Relaxed structures from a DFT study of a Si dangling bond (backed by two O and one Si) near the interface of SiO2 on Si(001) (model 2)

They can include metastable forms and reference structures, such as a clean host or a free molecule. Learned potentials proposed many of the starting structures, and made any amorphous part.

A reaction's end (FH5O84Si167), relaxed in r2SCAN:
257
Lattice="12.1738 0 0 0 12.1738 0 0.0833 -0.0539 29.9199" pbc="T T T"
H 12.129 8.189 0.056
Si 9.072 6.955 0.19
Si 7.016 10.749 0.525
Si 4.116 5.25 0.66
O 7.856 7.935 0.654
Si 0.937 0.402 0.806
O 8.612 5.578 0.911
H 3.536 1.234 1.102
Si 10.063 3.005 1.061
O 3.872 6.8 1.056
Si 11.166 7.757 1.084
O 2.046 11.418 1.144
Si 4.921 1.763 1.208
Si 0.027 4.096 1.21
Si 10.906 11.639 1.242
Si 7.316 8.845 1.928
O 2.987 9.096 1.888
Si 6.147 0.052 2.205
Si 8.738 4.588 2.21
Si 1.135 2.33 2.287
Si 4.738 3.757 2.364
Si 3.544 7.646 2.414
Si 9.922 1.15 2.465
Si 12.054 6.066 2.457
Si 10.993 9.655 2.458
Si 2.514 10.561 2.455
Si 6.744 4.269 3.523
Si 5.593 7.998 3.504
Si 7.933 0.656 3.627
Si 9.032 9.185 3.614
Si 4.356 11.494 3.612
Si 2.959 2.999 3.672
Si 1.797 6.67 3.701
Si 10.273 5.451 3.811
Si 0.635 10.218 3.826
Si 11.648 1.806 3.863
Si 6.136 6.12 4.891
Si 3.678 1.159 4.974
Si 7.31 2.473 4.983
Si 2.395 4.83 5.046
Si 9.642 7.343 5.038
Si 4.943 9.71 5.016
Si 8.495 10.989 5.014
Si 10.975 3.647 5.149
Si 0.048 12.101 5.126
Si 1.226 8.426 5.167
Si 5.489 1.823 6.348
Si 4.297 5.471 6.302
Si 1.895 0.555 6.417
Si 9.116 3.023 6.419
Si 7.863 6.695 6.402
Si 11.506 7.878 6.43
Si 3.108 9.088 6.406
Si 6.709 10.354 6.406
Si 10.337 11.531 6.405
Si 0.62 4.259 6.48
Si 6.1 0.006 7.742
Si 4.883 3.652 7.716
Si 3.688 7.26 7.744
Si 9.738 1.185 7.764
Si 1.251 2.388 7.772
Si 8.51 4.862 7.76
Si 12.152 6.078 7.814
Si 7.287 8.521 7.768
Si 10.943 9.717 7.783
Si 2.489 10.915 7.78
Si 7.923 0.577 9.12
Si 11.585 1.766 9.121
Si 3.066 3.029 9.119
Si 6.698 4.234 9.118
Si 1.845 6.695 9.122
Si 5.474 7.903 9.134
Si 9.114 9.108 9.131
Si 0.628 10.318 9.12
Si 4.299 11.57 9.131
Si 10.332 5.446 9.151
Si 3.679 1.209 10.505
Si 7.293 2.385 10.477
Si 10.954 3.589 10.471
Si 2.441 4.858 10.473
Si 6.11 6.076 10.472
Si 9.735 7.297 10.489
Si 1.24 8.513 10.506
Si 4.879 9.744 10.491
Si 8.533 10.936 10.498
Si 12.2 12.122 10.514
Si 9.127 2.955 11.82
Si 0.601 4.228 11.818
Si 4.293 5.445 11.817
Si 11.556 7.916 11.85
Si 6.699 10.357 11.848
Si 1.865 0.561 11.873
Si 5.495 1.799 11.895
Si 7.921 6.7 11.852
Si 3.058 9.165 11.869
Si 10.368 11.498 11.88
Si 8.495 4.804 13.12
Si 3.712 7.295 13.121
Si 9.73 1.143 13.218
Si 1.274 2.421 13.17
Si 4.919 3.659 13.239
Si 12.103 6.056 13.155
Si 7.36 8.569 13.204
Si 11.002 9.698 13.312
Si 2.444 10.938 13.332
Si 6.04 12.12 13.27
Si 1.825 6.686 14.349
Si 11.614 1.796 14.476
Si 10.237 5.393 14.526
Si 5.536 7.932 14.502
Si 7.883 0.532 14.584
Si 3.108 2.985 14.561
Si 6.782 4.243 14.615
Si 9.134 9.165 14.678
Si 0.615 10.353 14.747
Si 4.265 11.488 14.746
Si 2.51 4.938 15.707
Si 10.979 3.584 15.841
Si 7.378 2.388 15.932
Si 6.265 6.18 15.88
Si 9.493 7.165 15.91
Si 1.242 8.345 15.885
Si 12.158 0.135 16.034
Si 3.702 1.226 16.04
Si 4.895 9.558 16.068
Si 8.502 10.985 16.096
O 7.774 6.804 16.821
Si 0.599 4.505 17.032
Si 4.181 5.947 17.064
Si 11.607 7.36 17.087
Si 10.106 0.221 17.249
Si 9.355 2.552 17.212
Si 3.248 8.216 17.241
Si 1.789 0.898 17.378
Si 5.624 1.764 17.356
Si 6.803 9.951 17.44
O 12.149 5.921 17.652
O 6.188 0.521 18.194
O 5.314 3.106 18.256
Si 7.487 7.802 18.302
H 2.1 11.938 18.279
O 11.423 8.349 18.352
Si 1.455 2.988 18.577
O 9.146 3.35 18.654
Si 4.315 4.285 18.743
O 2.93 8.598 18.794
O 2.885 3.599 19.101
O 8.943 7.745 19.055
O 6.411 7.004 19.23
Si 5.987 11.271 19.211
O 9.79 10.161 19.314
Si 10.261 8.642 19.43
Si 10.44 11.643 19.428
O 4.427 11.716 19.592
O 0.474 2.869 19.86
F 5.738 9.725 19.93
O 12.018 11.652 19.853
O 4.943 4.964 20.067
Si 8.885 3.224 20.256
Si 2.986 8.408 20.404
O 7.088 11.679 20.356
O 7.849 2.024 20.527
Si 5.492 6.435 20.484
O 9.644 0.178 20.64
O 2.249 0.127 20.845
O 4.203 7.38 20.77
O 8.236 4.546 20.934
O 1.519 7.888 20.899
O 10.972 8.461 20.853
Si 3.602 11.386 20.928
Si 8.1 0.508 21.05
O 10.291 2.949 20.996
O 3.175 9.836 21.099
Si 0.687 12.089 21.185
Si 11.858 2.716 21.258
Si 0.074 7.828 21.635
O 11.836 6.27 21.726
O 12.205 1.246 21.821
O 6.392 6.132 21.809
O 4.496 11.745 22.223
Si 7.335 4.872 22.256
O 0.622 10.911 22.257
O 0.141 3.773 22.375
H 7.984 0.437 22.51
O 6.523 3.535 22.723
Si 12.046 5.249 22.945
O 0.084 8.564 23.094
O 8.25 5.267 23.543
Si 12.207 10.133 23.52
O 4.968 1.609 23.725
O 1.173 5.769 23.725
Si 4.578 0.043 23.751
O 10.701 10.686 23.773
O 10.816 5.347 23.974
Si 6.108 2.692 24.052
O 3.126 11.949 24.43
Si 9.429 4.824 24.573
O 5.695 11.428 24.606
O 9.57 3.21 24.698
O 7.351 1.905 24.753
O 0.973 10.421 24.819
O 8.195 10.659 24.759
O 5.605 6.368 24.941
O 6.31 8.899 24.939
O 3.239 5.212 25.049
Si 9.722 11.101 24.994
O 5.495 3.751 25.101
O 9.675 0.552 25.159
Si 1.654 5.395 25.203
Si 6.71 10.416 25.324
Si 8.849 1.935 25.383
Si 4.755 5.111 25.506
Si 2.371 10.963 25.454
O 0.972 3.97 25.616
Si 6.043 7.62 25.868
O 3.321 9.712 25.851
O 9.2 5.485 26.04
O 1.264 6.617 26.198
O 10.297 10.21 26.217
O 2.898 2.413 26.583
O 7.373 7.259 26.715
O 0.433 1.553 26.826
Si 1.37 2.9 26.775
O 4.852 7.92 26.922
O 2.101 11.718 26.856
O 8.777 2.217 26.976
O 6.657 10.557 26.959
O 4.755 5.188 27.123
H 3.627 2.681 27.153
Si 8.283 6.04 27.253
Si 3.723 9.011 27.262
O 12.002 8.506 27.487
Si 1.083 7.441 27.581
Si 11.108 9.877 27.562
Si 0.886 0.219 27.665
O 7.326 4.821 27.756
O 2.414 8.315 27.908
O 11.979 11.211 27.874
O 5.434 2.934 28.072
O 1.139 3.696 28.148
Si 5.791 4.522 28.151
O 5.495 0.307 28.256
O 4.402 10.071 28.299
Si 5.819 10.879 28.335
O 9.276 0.148 28.476
Si 8.879 1.72 28.495
O 9.16 6.604 28.501
O 0.926 6.29 28.734
O 9.98 9.777 28.749
Si 5.867 1.687 29.025
O 1.284 0.729 29.157
O 7.463 1.831 29.264
Si 1.317 4.797 29.294
O 9.884 2.641 29.369
O 5.51 5.128 29.616
Si 9.38 11.093 29.567
O 2.892 4.728 29.74

A reaction's end (FH5O84Si167), relaxed in r2SCAN:
257
Lattice="12.1738 0 0 0 12.1738 0 0.0833 -0.0539 29.9199" pbc="T T T"
H 12.121 8.187 0.057
Si 9.066 6.947 0.205
Si 7.021 10.742 0.553
Si 4.103 5.247 0.66
O 7.847 7.927 0.663
Si 0.918 0.409 0.834
O 8.607 5.568 0.919
O 3.865 6.8 1.045
H 3.52 1.229 1.116
Si 10.06 3.003 1.101
Si 11.162 7.754 1.088
O 2.038 11.424 1.132
Si 4.905 1.758 1.217
Si 0.022 4.09 1.221
Si 10.9 11.639 1.271
Si 7.313 8.835 1.942
O 2.987 9.1 1.872
Si 6.142 0.055 2.213
Si 8.733 4.59 2.228
Si 1.13 2.333 2.306
Si 4.734 3.759 2.363
Si 3.539 7.65 2.402
Si 2.51 10.563 2.443
Si 9.916 1.147 2.492
Si 12.054 6.066 2.456
Si 10.989 9.648 2.467
Si 6.737 4.27 3.525
Si 5.585 7.995 3.499
Si 7.924 0.658 3.637
Si 9.029 9.182 3.621
Si 4.349 11.494 3.608
Si 2.959 3.003 3.676
Si 1.797 6.674 3.692
Si 10.273 5.458 3.814
Si 0.637 10.22 3.82
Si 11.644 1.811 3.881
Si 6.132 6.122 4.887
Si 3.678 1.161 4.968
Si 7.306 2.477 4.984
Si 2.394 4.838 5.041
Si 9.64 7.346 5.041
Si 4.939 9.711 5.007
Si 8.491 10.989 5.015
Si 0.05 12.101 5.126
Si 10.97 3.657 5.154
Si 1.226 8.428 5.158
Si 5.488 1.824 6.341
Si 4.296 5.474 6.295
Si 1.897 0.56 6.409
Si 9.11 3.033 6.418
Si 7.857 6.698 6.396
Si 11.507 7.886 6.422
Si 3.107 9.088 6.394
Si 6.704 10.353 6.398
Si 10.336 11.534 6.399
Si 0.62 4.271 6.475
Si 6.099 0.007 7.728
Si 4.884 3.654 7.703
Si 3.691 7.264 7.732
Si 9.742 1.192 7.75
Si 1.253 2.398 7.757
Si 8.503 4.87 7.757
Si 12.152 6.09 7.805
Si 7.282 8.523 7.761
Si 10.941 9.722 7.775
Si 2.489 10.915 7.761
Si 7.925 0.58 9.097
Si 11.588 1.781 9.103
Si 3.071 3.032 9.101
Si 6.688 4.244 9.113
Si 10.329 5.46 9.137
Si 1.849 6.706 9.105
Si 5.47 7.908 9.126
Si 9.112 9.107 9.117
Si 0.629 10.33 9.1
Si 4.297 11.564 9.11
Si 7.296 2.388 10.449
Si 10.96 3.607 10.449
Si 2.453 4.865 10.445
Si 3.672 1.198 10.476
Si 6.099 6.088 10.47
Si 9.73 7.301 10.483
Si 1.247 8.53 10.48
Si 4.877 9.751 10.48
Si 8.534 10.94 10.472
Si 0.029 12.137 10.49
Si 5.49 1.788 11.844
Si 9.129 2.971 11.785
Si 0.62 4.244 11.782
Si 4.275 5.472 11.815
Si 7.913 6.702 11.847
Si 11.572 7.922 11.814
Si 6.707 10.361 11.825
Si 10.374 11.501 11.843
Si 1.864 0.564 11.859
Si 3.051 9.186 11.857
Si 1.271 2.436 13.137
Si 8.494 4.798 13.108
Si 12.14 6.068 13.114
Si 3.678 7.329 13.131
Si 9.731 1.15 13.163
Si 4.913 3.641 13.169
Si 7.361 8.585 13.19
Si 6.047 12.129 13.235
Si 11.022 9.706 13.264
Si 2.438 10.951 13.337
Si 11.611 1.782 14.425
Si 10.291 5.414 14.441
Si 1.793 6.752 14.393
Si 7.903 0.525 14.536
Si 3.103 3.034 14.509
Si 5.522 7.944 14.479
Si 6.731 4.219 14.557
Si 9.193 9.124 14.622
Si 4.282 11.514 14.723
Si 0.604 10.338 14.75
Si 10.99 3.586 15.746
Si 2.558 4.991 15.683
Si 6.352 6.19 15.796
Si 9.419 7.092 15.843
Si 7.402 2.374 15.89
Si 12.153 0.134 15.997
Si 3.689 1.272 15.981
Si 1.14 8.364 16.005
Si 8.556 10.967 16.002
Si 4.878 9.589 16.059
O 7.897 6.575 16.378
Si 0.628 4.459 16.926
Si 4.21 6.112 17.006
Si 10.1 0.263 17.218
Si 9.372 2.611 17.166
Si 11.46 7.258 17.163
Si 7.002 9.53 17.178
Si 1.798 0.881 17.329
Si 5.535 2.06 17.27
Si 3.218 8.277 17.282
O 12.136 5.823 17.57
O 5.339 3.566 17.85
F 6.577 11.139 18.243
H 2.151 11.925 18.229
Si 1.492 2.973 18.482
O 9.159 3.441 18.601
Si 4.256 4.479 18.646
O 11.224 7.908 18.624
O 5.747 1.226 18.673
O 3.016 8.544 18.904
O 2.951 3.556 18.951
O 9.946 10.112 19.095
Si 10.457 11.619 19.369
Si 5.878 12.011 19.423
Si 7.218 8.464 19.494
O 6.297 7.091 19.616
Si 10.207 8.62 19.634
O 8.772 7.882 19.708
O 4.463 11.361 19.728
O 0.562 2.911 19.811
O 12.011 11.685 19.878
O 4.857 4.912 20.084
Si 8.945 3.294 20.202
O 7.971 2.037 20.457
Si 2.921 8.295 20.505
O 9.57 -0.019 20.625
Si 5.359 6.324 20.694
O 6.882 11.931 20.655
O 2.261 0.028 20.834
O 10.357 2.956 20.904
O 1.423 7.854 20.924
O 8.255 4.544 20.973
O 4.044 7.234 21.013
O 11.012 8.744 21.024
Si 3.545 11.239 21.064
Si 8.181 0.601 21.153
Si 11.928 2.78 21.19
Si 0.682 12.11 21.202
O 3.16 9.7 21.261
Si 12.201 7.917 21.744
O 0.103 1.322 21.792
O 11.666 6.396 21.832
O 6.242 5.915 22
O 0.162 3.877 22.283
Si 7.345 4.763 22.316
O 0.616 10.994 22.34
O 4.447 11.689 22.308
H 8.195 0.625 22.614
O 6.658 3.346 22.746
Si 12.005 5.298 22.955
O 0.165 8.623 23.209
O 8.246 5.215 23.59
Si 12.215 10.193 23.6
O 1.142 5.811 23.726
Si 4.559 0.018 23.832
O 4.967 1.571 23.753
O 10.692 10.706 23.819
O 10.817 5.264 24.03
Si 6.129 2.623 24.1
O 3.113 11.962 24.513
Si 9.42 4.77 24.621
O 9.528 3.154 24.727
O 5.681 11.403 24.666
O 8.182 10.647 24.773
O 7.315 1.823 24.877
O 0.947 10.498 24.915
O 5.501 3.757 25.05
O 3.233 5.212 25.002
O 5.598 6.362 24.957
O 6.303 8.883 24.962
Si 9.706 11.077 25.047
Si 1.651 5.407 25.19
O 9.664 0.52 25.251
Si 6.71 10.391 25.368
Si 8.83 1.897 25.461
Si 4.741 5.098 25.486
Si 2.365 10.979 25.548
O 0.975 3.977 25.601
Si 6.038 7.602 25.892
O 3.302 9.709 25.905
O 9.201 5.446 26.078
O 1.288 6.619 26.208
O 10.267 10.155 26.249
O 2.913 2.447 26.547
O 7.377 7.243 26.722
O 0.45 1.551 26.812
Si 1.378 2.906 26.759
O 4.849 7.902 26.946
O 8.783 2.229 27.038
O 6.673 10.523 27
O 2.131 11.729 26.955
O 4.725 5.143 27.103
H 3.622 2.646 27.169
Si 8.274 6.02 27.274
Si 3.725 8.992 27.306
O 12.015 8.504 27.503
Si 1.087 7.428 27.599
Si 11.108 9.866 27.588
Si 0.87 0.235 27.694
O 7.301 4.807 27.756
O 11.963 11.22 27.858
O 2.42 8.292 27.951
O 5.431 2.906 28.07
O 1.145 3.69 28.137
Si 5.766 4.5 28.143
O 5.507 0.286 28.268
O 4.416 10.048 28.337
Si 5.832 10.859 28.374
O 9.266 0.139 28.506
Si 8.874 1.711 28.55
O 9.15 6.59 28.517
O 0.905 6.272 28.738
O 9.994 9.771 28.786
Si 5.86 1.67 29.042
O 1.225 0.764 29.185
O 7.452 1.823 29.305
Si 1.304 4.78 29.297
O 9.882 2.632 29.411
O 5.485 5.119 29.6
Si 9.382 11.085 29.6
O 2.876 4.719 29.748

A reaction's end (FH5O84Si167), relaxed in HSE06:
257
Lattice="12.1738 0 0 0 12.1738 0 0.0833 -0.0539 29.9199" pbc="T T T"
H 12.095 8.166 0.073
Si 9.044 6.936 0.228
Si 7.025 10.736 0.569
Si 4.103 5.248 0.679
O 7.831 7.914 0.695
Si 0.917 0.403 0.858
O 8.599 5.559 0.946
Si 10.053 2.999 1.123
O 3.892 6.798 1.077
Si 11.141 7.743 1.109
H 3.521 1.222 1.171
Si 4.908 1.75 1.246
Si 0.01 4.088 1.243
O 2.04 11.427 1.163
Si 10.903 11.632 1.301
O 2.988 9.098 1.894
Si 7.309 8.834 1.965
Si 6.15 0.047 2.232
Si 1.127 2.333 2.318
Si 8.733 4.585 2.254
Si 4.74 3.756 2.376
Si 3.543 7.651 2.423
Si 9.919 1.143 2.512
Si 12.045 6.064 2.477
Si 10.988 9.638 2.489
Si 2.513 10.559 2.463
Si 6.737 4.267 3.544
Si 5.585 8.001 3.521
Si 9.026 9.182 3.637
Si 4.354 11.49 3.622
Si 7.927 0.656 3.653
Si 2.959 3.002 3.682
Si 1.794 6.674 3.702
Si 10.271 5.457 3.834
Si 0.637 10.214 3.834
Si 11.646 1.811 3.894
Si 6.133 6.122 4.897
Si 3.68 1.16 4.972
Si 7.307 2.475 4.996
Si 2.394 4.837 5.045
Si 4.942 9.713 5.024
Si 8.492 10.989 5.027
Si 9.638 7.348 5.053
Si 0.05 12.098 5.131
Si 10.972 3.656 5.166
Si 1.228 8.424 5.169
Si 5.487 1.823 6.346
Si 4.295 5.473 6.298
Si 1.899 0.559 6.409
Si 9.111 3.031 6.424
Si 7.857 6.698 6.405
Si 11.506 7.885 6.427
Si 3.108 9.087 6.401
Si 6.707 10.354 6.409
Si 10.339 11.533 6.404
Si 0.623 4.271 6.479
Si 6.099 0.009 7.732
Si 4.884 3.655 7.703
Si 3.692 7.263 7.732
Si 9.744 1.191 7.751
Si 1.256 2.396 7.754
Si 8.505 4.869 7.759
Si 12.153 6.091 7.806
Si 7.282 8.524 7.765
Si 10.943 9.722 7.776
Si 2.489 10.916 7.761
Si 7.927 0.58 9.094
Si 11.591 1.781 9.098
Si 3.072 3.031 9.095
Si 6.688 4.245 9.108
Si 10.331 5.46 9.134
Si 1.849 6.708 9.102
Si 5.47 7.908 9.123
Si 9.114 9.108 9.114
Si 0.63 10.331 9.097
Si 4.296 11.566 9.106
Si 7.297 2.388 10.44
Si 10.963 3.606 10.439
Si 2.453 4.865 10.434
Si 3.672 1.2 10.468
Si 6.102 6.088 10.462
Si 9.733 7.303 10.475
Si 1.247 8.531 10.475
Si 4.876 9.752 10.471
Si 8.536 10.942 10.465
Si 0.03 12.137 10.482
Si 1.864 0.566 11.847
Si 5.492 1.789 11.832
Si 9.132 2.971 11.77
Si 0.621 4.245 11.77
Si 4.275 5.471 11.799
Si 7.916 6.705 11.833
Si 11.572 7.925 11.806
Si 3.052 9.189 11.846
Si 6.706 10.365 11.81
Si 10.376 11.501 11.832
Si 9.733 1.152 13.146
Si 1.271 2.438 13.121
Si 8.499 4.8 13.085
Si 12.14 6.068 13.099
Si 3.679 7.327 13.109
Si 4.915 3.643 13.151
Si 7.362 8.589 13.169
Si 6.045 12.13 13.218
Si 11.023 9.71 13.253
Si 2.437 10.954 13.321
Si 11.61 1.786 14.407
Si 10.292 5.412 14.422
Si 1.796 6.754 14.368
Si 5.523 7.943 14.447
Si 7.903 0.53 14.511
Si 3.105 3.034 14.486
Si 6.737 4.225 14.528
Si 9.187 9.135 14.603
Si 0.607 10.342 14.735
Si 4.28 11.516 14.703
Si 10.989 3.586 15.731
Si 2.562 4.993 15.653
Si 6.361 6.195 15.763
Si 9.42 7.099 15.81
Si 7.406 2.382 15.855
Si 12.158 0.141 15.976
Si 3.69 1.276 15.959
Si 1.147 8.363 15.978
Si 4.88 9.584 16.021
Si 8.549 10.979 15.981
O 7.901 6.587 16.343
Si 0.631 4.466 16.896
Si 4.222 6.114 16.964
Si 9.368 2.606 17.144
Si 11.463 7.262 17.126
Si 7.002 9.533 17.148
Si 10.104 0.263 17.189
Si 5.544 2.068 17.234
Si 3.226 8.272 17.25
Si 1.796 0.905 17.309
O 12.131 5.827 17.525
O 5.344 3.566 17.825
F 6.5 11.089 18.223
H 2.147 11.958 18.218
Si 1.5 2.999 18.462
O 5.793 1.221 18.619
O 9.133 3.415 18.584
Si 4.27 4.493 18.613
O 11.233 7.906 18.587
O 2.962 3.58 18.913
O 3.023 8.52 18.873
O 9.989 10.111 19.065
Si 10.472 11.622 19.343
Si 5.874 12.021 19.396
Si 7.247 8.478 19.52
O 6.334 7.1 19.63
Si 10.236 8.62 19.61
O 8.802 7.892 19.703
O 4.445 11.429 19.73
O 0.593 2.949 19.804
O 12.019 11.721 19.862
O 4.863 4.935 20.048
Si 8.947 3.29 20.19
O 7.989 2.032 20.483
Si 2.936 8.295 20.477
O 9.572 -0.029 20.59
O 6.891 11.926 20.61
Si 5.376 6.33 20.68
O 2.255 0.041 20.853
O 10.377 2.985 20.859
O 1.449 7.844 20.918
O 8.254 4.533 20.967
O 4.069 7.25 20.994
O 11.05 8.743 20.991
Si 8.188 0.578 21.134
Si 3.539 11.255 21.063
Si 0.673 -0.036 21.197
Si 11.941 2.813 21.169
O 3.163 9.711 21.21
Si 12.227 7.926 21.734
O 0.106 1.356 21.772
O 11.679 6.415 21.85
O 6.241 5.899 21.99
O 0.154 3.9 22.277
Si 7.345 4.752 22.308
O 0.577 11.033 22.338
O 4.437 11.664 22.322
H 8.195 0.56 22.594
O 6.652 3.341 22.741
Si 11.998 5.31 22.968
O 0.188 8.648 23.187
O 8.242 5.196 23.587
Si 12.214 10.209 23.596
O 4.984 1.552 23.745
Si 4.57 0.004 23.839
O 1.126 5.807 23.756
O 10.688 10.691 23.842
O 10.801 5.268 24.03
Si 6.126 2.622 24.095
O 3.134 11.963 24.539
Si 9.411 4.772 24.63
O 5.695 11.387 24.664
O 9.532 3.16 24.76
O 8.185 10.627 24.806
O 7.317 1.845 24.882
O 0.958 10.514 24.899
O 5.472 3.751 25.029
O 3.214 5.213 25.028
O 5.579 6.358 24.964
O 6.302 8.871 24.985
Si 9.705 11.073 25.066
O 9.649 0.517 25.246
Si 1.634 5.406 25.219
Si 6.709 10.378 25.386
Si 8.828 1.898 25.474
Si 4.727 5.089 25.488
O 0.959 3.98 25.638
Si 2.363 10.988 25.558
Si 6.019 7.59 25.905
O 3.283 9.714 25.933
O 9.179 5.456 26.082
O 1.269 6.618 26.232
O 10.273 10.17 26.275
O 2.894 2.447 26.564
O 7.346 7.224 26.746
Si 1.365 2.909 26.79
O 0.433 1.56 26.855
O 4.825 7.894 26.948
O 6.655 10.523 27.014
O 2.112 11.743 26.957
O 8.782 2.204 27.054
O 4.731 5.124 27.103
H 3.603 2.624 27.187
Si 8.255 6.009 27.291
Si 3.712 8.987 27.323
O 12.01 8.509 27.527
Si 1.075 7.428 27.62
Si 11.107 9.871 27.613
Si 0.863 0.237 27.719
O 7.293 4.789 27.769
O 11.965 11.218 27.888
O 2.41 8.286 27.968
O 5.415 2.892 28.094
O 1.154 3.694 28.169
Si 5.758 4.483 28.153
O 5.485 0.271 28.301
O 4.416 10.027 28.358
Si 5.823 10.849 28.394
O 9.273 0.141 28.547
O 9.121 6.578 28.54
Si 8.866 1.706 28.571
O 0.892 6.274 28.758
O 9.994 9.776 28.808
Si 5.846 1.655 29.062
O 1.225 0.752 29.21
O 7.437 1.804 29.31
Si 1.293 4.787 29.325
O 9.855 2.638 29.438
O 5.466 5.109 29.602
Si 9.385 11.084 29.629
O 2.855 4.74 29.797
